Calculated properties

Within r2SCAN with semicore states, a Zn atom (bonded to 4 O at 1.99 to 2.09 Å) (the higher in coupling of 2 such) in a-InZnO (In:Zn = 1:5) (quenched structure 6, no defects) (remark: such values missed their lab check; a learned potential made the glass; the sign means little, as η is near 1) is found to have a quadrupole coupling C_Q of ⁶⁷Zn of -16.9 MHz.
Within r2SCAN molecular dynamics, the recoil ejection of Mo from the surface of S-modified Mo(110) (4.8 S nm⁻² added to the bare surface) (single MD trajectory, 7.765 eV outward normal recoil of Mo (10 Mo-Mo, 1 Mo-S surface bonds, depth 1.83 Å below the top atom), cell area 0.84 nm², 0 K) is found to have a gain in potential energy (at 129.74 fs) of 6.04 eV, a gain in potential energy (at 163.71 fs) of 6.41 eV, a gain in potential energy (at 206.18 fs) of 6.88 eV, a gain in potential energy (at 261.39 fs) of 6.99 eV and a gain in potential energy (at 329.33 fs) of 7.01 eV.
Within PBEsol on r2SCAN+rVV10 geometries, a freestanding anatase-phase (I41/amd) TiO2 nanosheet with (101) faces and 6 cation layers (2×1 cell, bare, doped with 1 N for O and 1 F for O per 39 Å² cell, dopants in the second cation layer) (remark: the same calculation in r2SCAN+rVV10 missed its lab check) is found to have a segregation energy from the film's middle (negative if favorable) of -0.022 eV per N.
Within LAK on r2SCAN geometries, a Zn atom (neighbours O at 1.96, 2.04, 2.10 and 2.30 Å; H at 1.68 Å; nearest metal Zn at 2.67 Å; 1.68 Å from the defect) at interstitial H (charge -1; as H on metal; nearest metals Zn at 1.7 Å, Zn at 1.8 Å, Zn at 2.8 Å, Zn at 3.3 Å and Zn at 3.4 Å) in a-GaZnO (Ga:Zn = 1:5) (remark: such values missed their lab check; a learned potential made the glass; usually not the lowest form at this charge) is found to have a quadrupole coupling C_Q of ⁶⁷Zn of -19.4 MHz and a field-gradient asymmetry η of 0.24.
Within HSE06, the Pt_Al defect in corundum (Al2O3) (ground-state structure at each charge state q) (remark: the supercell may bias an open shell's anisotropy; not checked against measurements) is found to have a transition level above the valence band top at a hydrostatic volume change of -1.5% (0/-1) of 4.870 eV, a transition level above the valence band top at a hydrostatic volume change of +1.5% (0/-1) of 4.704 eV, a transition level above the valence band top at -2% biaxial strain in the (001) plane (0/-1) of 4.924 eV, a transition level above the valence band top at +2% biaxial strain in the (001) plane (0/-1) of 4.434 eV, a transition level above the valence band top at -1% strain under uniaxial stress along [100] in the most favourable orientation (0/-1) of 4.842 eV and a transition level above the valence band top at +1% strain under uniaxial stress along [100] in the most favourable orientation (0/-1) of 4.756 eV.
diffusion of O along the Σ9 (221)[1-10] symmetric tilt grain boundary of fcc Cu was studied in PBEsol (remark: the same calculation in r2SCAN missed its lab check), where its energy of the substitutional O above the most stable state of O there equals 0.28 eV and its energy of the interstitial O above the most stable state of O there equals 0.00 eV.
Within r2SCAN + defect scattering theory, the N_i–V_Si pair in TiSi2 [Cmcm] (vacancy at the Si 4c site, NN shell Si at 2.38 Å) (remark: not checked against measurements) is found to have a residual resistivity in the dilute limit (averaged over directions) of 41.2 μΩ cm per at.%, a residual resistivity in the dilute limit (along a) of 29.6 μΩ cm per at.%, a residual resistivity in the dilute limit (along b) of 65.7 μΩ cm per at.% and a residual resistivity in the dilute limit (along c) of 28.3 μΩ cm per at.%.
Within r2SCAN+rVV10, polar orthorhombic Hf0.5Zr0.5O2 with Ce substituting for 12.5% of the cations ((111) film, +2% biaxial strain, Hf14Zr14Ce4O64 SQS cell, homogeneous polarization switching with polar and spacer layers interchanged) (remark: not checked against measurements) is found to have an energy of the reversed state relative to the start, with the dopants left in place of 5.7 meV per formula unit, a spontaneous polarization (half the charge switched along c) of 43.5 μC/cm² and a spontaneous polarization (normal to the film) of 24.7 μC/cm².
Within r2SCAN, the Zn_Ga–Li_i pair in beta-Ga2O3 [C2/m] (charge 0, on the Ga site with 6 O at 1.94 to 2.07 Å, atom: Zn with 6 O at 1.91 to 2.29 Å and 1 Li at 2.25 Å, part of the defect) is found to have a Bader charge of Zn (ground state) of 1.35 e.
Within rev-vdW-DF2, Ru(Me-amd)2(CO)2 adsorbed on Ru(10-15) precovered with 23.6 B per nm² (1.69 nm² cell, Me-amd: N,N'-dimethylacetamidinate) (remark: the search may have missed a lower arrangement of the layer) is found to have a shortest bond from adsorbate N to surface B of 1.55 Å, a shortest bond from adsorbate C to surface B of 1.58 Å, a shortest bond from adsorbate O to surface B of 1.46 Å, a longest Ru-N bond length within the adsorbate of 2.34 Å, a longest C-N bond length within the adsorbate of 1.48 Å and a longest C-C bond length within the adsorbate of 1.50 Å.
Within HSE06, the Hf_Y–H_i pair in cubic Y2O3 [Ia-3] (charge +1, spin 1/2, on the Y site with 6 O at a mean 2.28 Å, about C1 symmetry, nucleus: O with 4 Y at 2.24 to 2.32 Å and 1 H at 2.55 Å, 2.55 Å from the atom with the most spin) (remark: this charge is never the stable one) is found to have a principal ¹⁷O hyperfine value (smallest in size) of -3.88 MHz, a principal ¹⁷O hyperfine value (middle in size) of -3.97 MHz, a principal ¹⁷O hyperfine value (largest in size) of -26.8 MHz and a core-polarization part of the isotropic ¹⁷O hyperfine coupling of 6.31 MHz.
The ligand transfer F* + B(CH3)3 → CH3* + BF(CH3)2, which hands CH3 to the added Al atom (originally bonded to 5 F) on α-AlF3(01-12) with one added AlF3 unit (1.92 nm² cell) was studied in transition-state theory on r2SCAN+rVV10 (remark: this method missed its lab check on barriers; a higher saddle may lie on the way; the saddle covers only a later part of the step), where its log10 of the rate of crossing the barrier in s⁻¹ (from the gas at 1 Torr, per free site, 150 °C) equals -8.1, its log10 of the rate of crossing the barrier in s⁻¹ (from the gas at 1 Torr, per free site, 250 °C) equals -6.3, its log10 of the rate of crossing the barrier in s⁻¹ (from the gas at 1 Torr, per free site, 350 °C) equals -5.1, its log10 of the rate constant of crossing the barrier in s⁻¹ (from the adsorbed state, 150 °C) equals -3.5, its log10 of the rate constant of crossing the barrier in s⁻¹ (from the adsorbed state, 250 °C) equals -0.3 and its log10 of the rate constant of crossing the barrier in s⁻¹ (from the adsorbed state, 350 °C) equals 1.9.
Within HSE06, an added S atom (bonded to 1 Si at 2.03 Å; 1.8 Å into the amorphous SiO2 from the Si0.75Ge0.25/SiO2 interface at the channel's lower face) at a Si dangling bond (backed by two Ge and one O) with added S (charge -1; 0.9 Å into the amorphous SiO2 from the Si0.75Ge0.25/SiO2 interface at the channel's lower face) in a stack of HfO2/SiO2/Si0.75Ge0.25(001) (channel strained to Si) (remark: one small model of the interface; the alloy is an ordered stand-in) is found to have an intrinsic-atomic-orbital (IAO) charge of S (ground state) of -0.66 e.
Within r2SCAN, an In atom (bonded to 5 O; 3.35 Å from the defect) at an O vacancy holding two H (charge +2; as one H on metal and a hydroxyl; the missing O was bonded to 2 Ga and 1 Zn; nearest metals Ga at 1.8 Å, Zn at 1.9 Å, Ga at 2.8 Å, Ga at 3.2 Å and In at 3.5 Å) in amorphous multicomponent oxide with In, Ga and Zn cations in a mole ratio of 10:1:1 (remark: not checked against measurements; a learned potential made the glass; without the cell's charged background, about 0.2 eV higher per unit of positive charge; with the core hole its sign may differ) is found to have an initial-state In 1s binding-energy shift (relative to its element's mean in the defect-free film) of 0.21 eV and an initial-state In 1s binding-energy shift (relative to the same atom without the defect) of 0.01 eV.
Within optB88-vdW//rev-vdW-DF2, CH3CH2O on Ir(111) at an initial Cp coverage of 1.9 nm⁻² (A = 1.61 nm²) (remark: the same calculation in rev-vdW-DF2 missed its lab check on clean surfaces; the layer has a lower arrangement that the search missed; the clean surface's cell may differ in width) is found to have a change in adsorption energy from the clean surface (positive if weaker) of 0.03 eV.
The reaction Si-O + NH3 → Si-NH2 + H-O of one molecule with one Si-O bond in compacted amorphous SiO2 (minimum over the sampled bonds of this type) was studied in r2SCAN+rVV10 (remark: this method missed its lab check on reaction energies; the glass is a bond-switching model), where its reaction energy (from the free gas and the empty glass, negative if favourable) equals -0.32 eV.